Relaxed structures from a DFT study of Ru(PF3) adsorbed on Ru/Si-terminated CsCl-type RuSi(110) precovered with 6.2 P per nm²

They can include metastable forms and reference structures, such as a clean host or a free molecule. Learned potentials proposed many of the starting structures, and made any amorphous part.

A slab (F3P7Ru33Si32), relaxed in rev-vdW-DF2 with the first 32 atoms held:
75
Lattice="10.1525 0 0 -3.3842 9.5719 0 0 0 25" pbc="T T F"
Ru 0.846 1.196 6
Si 3.384 1.196 6
Ru 5.922 1.196 6
Si 8.46 1.196 6
Si 0 3.59 6
Ru 2.538 3.59 6
Si 5.076 3.59 6
Ru 7.614 3.59 6
Ru -0.846 5.982 6
Si 1.692 5.982 6
Ru 4.23 5.982 6
Si 6.768 5.982 6
Si -1.692 8.375 6
Ru 0.846 8.375 6
Si 3.384 8.375 6
Ru 5.922 8.375 6
Si 0 0 8.072
Ru 2.538 0 8.072
Si 5.076 0 8.072
Ru 7.614 0 8.072
Ru -0.846 2.393 8.072
Si 1.692 2.393 8.072
Ru 4.23 2.393 8.072
Si 6.768 2.393 8.072
Si -1.692 4.786 8.072
Ru 0.846 4.786 8.072
Si 3.384 4.786 8.072
Ru 5.922 4.786 8.072
Ru -2.538 7.179 8.072
Si 0 7.179 8.072
Ru 2.538 7.179 8.072
Si 5.076 7.179 8.072
Ru 0.837 1.187 10.103
Ru 5.918 1.197 10.141
Si 8.467 1.2 10.144
Ru 2.553 3.587 10.143
Si 5.111 3.578 10.133
Ru 7.597 3.605 10.118
Ru -0.819 5.972 10.141
Ru 4.229 5.967 10.123
Si 6.753 6.013 10.144
Ru 5.911 8.389 10.103
Si 3.357 1.19 10.18
Si 0.015 3.559 10.151
Si 1.66 6.005 10.172
Si -1.703 8.368 10.169
Ru 0.856 8.385 10.19
Si 3.394 8.374 10.161
Si -1.691 4.787 12.084
Si 3.392 4.78 12.111
Ru 7.537 7.146 12.145
Ru 2.47 0.111 12.203
Si 5.094 0.09 12.223
Ru -0.822 2.424 12.154
Si 1.658 2.4 12.195
Ru 5.922 4.763 12.241
Si 5.079 7.141 12.19
Ru 4.241 9.508 12.179
Si 10.148 0.006 12.288
Si 6.801 2.343 12.255
Ru 4.279 2.387 12.267
Ru 0.864 4.755 12.261
Ru 2.603 7.09 12.267
Si -0.095 7.173 12.42
P -0.726 4.024 14.041
P 7.463 5.506 14.035
P 4.417 4.076 14.067
P 2.347 5.477 14.091
P 3.092 8.759 14.065
P 3.442 1.066 14.199
Ru 0.869 8.474 14.15
P -0.409 7.94 15.963
F -1.941 8.331 15.99
F -0.539 6.458 16.503
F 0.006 8.614 17.33

A slab (F3P7Ru33Si32), relaxed in rev-vdW-DF2 with the first 32 atoms held:
75
Lattice="10.1525 0 0 -3.3842 9.5719 0 0 0 25" pbc="T T F"
Ru 0.846 1.196 6
Si 3.384 1.196 6
Ru 5.922 1.196 6
Si 8.46 1.196 6
Si 0 3.59 6
Ru 2.538 3.59 6
Si 5.076 3.59 6
Ru 7.614 3.59 6
Ru -0.846 5.982 6
Si 1.692 5.982 6
Ru 4.23 5.982 6
Si 6.768 5.982 6
Si -1.692 8.375 6
Ru 0.846 8.375 6
Si 3.384 8.375 6
Ru 5.922 8.375 6
Si 0 0 8.072
Ru 2.538 0 8.072
Si 5.076 0 8.072
Ru 7.614 0 8.072
Ru -0.846 2.393 8.072
Si 1.692 2.393 8.072
Ru 4.23 2.393 8.072
Si 6.768 2.393 8.072
Si -1.692 4.786 8.072
Ru 0.846 4.786 8.072
Si 3.384 4.786 8.072
Ru 5.922 4.786 8.072
Ru -2.538 7.179 8.072
Si 0 7.179 8.072
Ru 2.538 7.179 8.072
Si 5.076 7.179 8.072
Ru 0.847 1.198 10.106
Ru 5.898 1.21 10.127
Si 8.456 1.175 10.143
Ru 7.588 3.589 10.141
Ru -0.822 5.949 10.137
Si -1.67 8.403 10.146
Ru 0.86 8.367 10.128
Ru 5.91 8.394 10.09
Si 3.36 1.202 10.162
Si 0.014 3.576 10.166
Ru 2.542 3.612 10.165
Si 5.099 3.577 10.156
Si 1.656 6.019 10.175
Ru 4.236 5.979 10.165
Si 6.761 6.005 10.151
Si 3.41 8.371 10.158
Si 8.456 4.68 12.115
Si 3.41 4.793 12.119
Ru 7.574 7.208 12.076
Si 1.684 9.559 12.087
Ru 2.567 0.1 12.185
Ru -0.793 2.4 12.171
Si 1.724 2.415 12.208
Ru 4.2 9.516 12.163
Si 6.747 9.546 12.236
Ru 4.289 2.424 12.26
Si 6.83 2.359 12.274
Ru 0.86 4.766 12.348
Ru 5.988 4.793 12.322
Ru 2.521 7.167 12.27
Si 5.095 7.238 12.297
Si -0.063 7.24 12.558
P 4.073 0.701 14.054
P 4.425 4.039 14.083
P 2.429 5.498 14.089
Ru -1.35 5.902 14.103
P 2.727 8.903 14.052
P -0.453 3.726 14.157
P 6.521 6.457 14.165
P -0.803 6.045 16.269
F 0.58 5.56 16.854
F -0.819 7.499 16.881
F -1.724 5.335 17.337

A slab (F3P7Ru33Si32), relaxed in rev-vdW-DF2 with the first 32 atoms held:
75
Lattice="10.1525 0 0 -3.3842 9.5719 0 0 0 25" pbc="T T F"
Ru 0.846 1.196 6
Si 3.384 1.196 6
Ru 5.922 1.196 6
Si 8.46 1.196 6
Si 0 3.59 6
Ru 2.538 3.59 6
Si 5.076 3.59 6
Ru 7.614 3.59 6
Ru -0.846 5.982 6
Si 1.692 5.982 6
Ru 4.23 5.982 6
Si 6.768 5.982 6
Si -1.692 8.375 6
Ru 0.846 8.375 6
Si 3.384 8.375 6
Ru 5.922 8.375 6
Si 0 0 8.072
Ru 2.538 0 8.072
Si 5.076 0 8.072
Ru 7.614 0 8.072
Ru -0.846 2.393 8.072
Si 1.692 2.393 8.072
Ru 4.23 2.393 8.072
Si 6.768 2.393 8.072
Si -1.692 4.786 8.072
Ru 0.846 4.786 8.072
Si 3.384 4.786 8.072
Ru 5.922 4.786 8.072
Ru -2.538 7.179 8.072
Si 0 7.179 8.072
Ru 2.538 7.179 8.072
Si 5.076 7.179 8.072
Ru 0.866 1.172 10.095
Ru 2.512 3.603 10.126
Ru -0.837 5.967 10.112
Si 1.64 6.009 10.127
Ru 4.255 5.968 10.117
Ru 0.841 8.383 10.088
Ru 5.91 8.375 10.098
Si 3.382 1.202 10.185
Ru 5.902 1.216 10.2
Si 8.474 1.156 10.181
Si 0 3.562 10.154
Si 5.106 3.572 10.199
Ru 7.597 3.61 10.182
Si 6.752 6.011 10.178
Si -1.687 8.388 10.171
Si 3.407 8.369 10.155
Si 3.29 4.856 12.045
Ru -0.733 2.363 12.137
Si 8.411 4.88 12.136
Ru 2.434 7.109 12.114
Ru -2.522 7.237 12.122
Ru 2.627 0.065 12.19
Si 1.7 2.386 12.218
Si 5.067 7.185 12.239
Si 1.751 9.449 12.205
Ru 4.237 9.502 12.18
Si 0.046 0.031 12.329
Si 6.957 2.314 12.321
Ru 4.124 2.558 12.283
Ru 0.77 4.797 12.29
Ru 5.837 4.839 12.324
Si -0.043 7.217 12.299
P -0.762 3.847 14.011
P 4.126 4.251 14.082
P 2.215 5.68 14.081
P 4.21 0.901 14.151
P 6.469 0.488 14.283
P 7.321 4.886 14.322
Ru 5.945 2.909 14.395
P 6.526 2.623 16.526
F 8.029 2.323 16.888
F 5.864 1.48 17.385
F 6.284 3.815 17.528

A slab (F3P7Ru33Si32), relaxed in rev-vdW-DF2 with the first 32 atoms held:
75
Lattice="10.1525 0 0 -3.3842 9.5719 0 0 0 25" pbc="T T F"
Ru 0.846 1.196 6
Si 3.384 1.196 6
Ru 5.922 1.196 6
Si 8.46 1.196 6
Si 0 3.59 6
Ru 2.538 3.59 6
Si 5.076 3.59 6
Ru 7.614 3.59 6
Ru -0.846 5.982 6
Si 1.692 5.982 6
Ru 4.23 5.982 6
Si 6.768 5.982 6
Si -1.692 8.375 6
Ru 0.846 8.375 6
Si 3.384 8.375 6
Ru 5.922 8.375 6
Si 0 0 8.072
Ru 2.538 0 8.072
Si 5.076 0 8.072
Ru 7.614 0 8.072
Ru -0.846 2.393 8.072
Si 1.692 2.393 8.072
Ru 4.23 2.393 8.072
Si 6.768 2.393 8.072
Si -1.692 4.786 8.072
Ru 0.846 4.786 8.072
Si 3.384 4.786 8.072
Ru 5.922 4.786 8.072
Ru -2.538 7.179 8.072
Si 0 7.179 8.072
Ru 2.538 7.179 8.072
Si 5.076 7.179 8.072
Ru 0.824 1.202 10.09
Ru 5.915 1.222 10.141
Si 8.479 1.208 10.143
Ru 7.593 3.608 10.128
Ru -0.834 5.973 10.127
Si -1.71 8.345 10.146
Ru 0.886 8.364 10.136
Ru 5.921 8.374 10.106
Si 3.361 1.196 10.151
Si 0.012 3.567 10.158
Ru 2.542 3.585 10.166
Si 5.095 3.572 10.157
Si 1.645 6.005 10.175
Ru 4.21 5.97 10.165
Si 6.755 6.003 10.161
Si 3.401 8.366 10.166
Ru 2.496 0.026 12.075
Si 5.176 0.038 12.113
Si -1.682 4.798 12.086
Si 3.386 4.759 12.119
Si 0.017 0.028 12.235
Ru -0.804 2.441 12.164
Si 5.066 7.141 12.208
Ru 7.53 7.117 12.185
Ru 4.242 9.519 12.171
Ru 4.245 2.326 12.323
Si 6.822 2.346 12.275
Si 1.642 2.356 12.297
Ru 5.911 4.72 12.261
Ru 0.85 4.808 12.271
Ru 2.562 7.173 12.347
Si -0.078 7.218 12.565
P -0.717 4.033 14.052
P 4.435 4.053 14.083
P 2.394 5.449 14.088
P 7.465 5.498 14.053
Ru 0.754 8.883 14.102
P 2.848 1.273 14.163
P 3.105 8.756 14.157
P 0.797 8.316 16.267
F 1.704 7.164 16.85
F -0.584 7.856 16.877
F 1.167 9.415 17.338

A slab (F3P7Ru33Si32), relaxed in rev-vdW-DF2 with the first 32 atoms held:
75
Lattice="10.1525 0 0 -3.3842 9.5719 0 0 0 25" pbc="T T F"
Ru 0.846 1.196 6
Si 3.384 1.196 6
Ru 5.922 1.196 6
Si 8.46 1.196 6
Si 0 3.59 6
Ru 2.538 3.59 6
Si 5.076 3.59 6
Ru 7.614 3.59 6
Ru -0.846 5.982 6
Si 1.692 5.982 6
Ru 4.23 5.982 6
Si 6.768 5.982 6
Si -1.692 8.375 6
Ru 0.846 8.375 6
Si 3.384 8.375 6
Ru 5.922 8.375 6
Si 0 0 8.072
Ru 2.538 0 8.072
Si 5.076 0 8.072
Ru 7.614 0 8.072
Ru -0.846 2.393 8.072
Si 1.692 2.393 8.072
Ru 4.23 2.393 8.072
Si 6.768 2.393 8.072
Si -1.692 4.786 8.072
Ru 0.846 4.786 8.072
Si 3.384 4.786 8.072
Ru 5.922 4.786 8.072
Ru -2.538 7.179 8.072
Si 0 7.179 8.072
Ru 2.538 7.179 8.072
Si 5.076 7.179 8.072
Ru 0.837 1.187 10.102
Ru 5.918 1.196 10.141
Si 8.467 1.2 10.144
Ru 2.553 3.588 10.142
Si 5.111 3.578 10.133
Ru 7.597 3.605 10.118
Ru -0.819 5.972 10.141
Ru 4.23 5.967 10.123
Si 6.754 6.013 10.144
Ru 5.911 8.389 10.103
Si 3.358 1.19 10.179
Si 0.015 3.559 10.151
Si 1.66 6.005 10.173
Si -1.703 8.369 10.169
Ru 0.856 8.385 10.19
Si 3.394 8.374 10.161
Si -1.691 4.787 12.084
Si 3.392 4.78 12.111
Ru 7.538 7.147 12.145
Ru 2.47 0.112 12.203
Si 5.092 0.091 12.221
Ru -0.822 2.424 12.153
Si 1.658 2.4 12.195
Ru 5.922 4.764 12.241
Si 5.08 7.141 12.19
Ru 4.241 9.507 12.179
Si 10.149 0.006 12.288
Si 6.801 2.343 12.256
Ru 4.28 2.388 12.265
Ru 0.864 4.754 12.261
Ru 2.602 7.089 12.267
Si -0.093 7.175 12.419
P -0.727 4.023 14.041
P 7.463 5.507 14.035
P 4.417 4.075 14.067
P 2.348 5.475 14.092
P 3.088 8.764 14.064
P 3.438 1.069 14.2
Ru 0.866 8.477 14.151
P -0.414 7.944 15.962
F -1.945 8.338 15.988
F -0.548 6.464 16.505
F 0.004 8.619 17.329
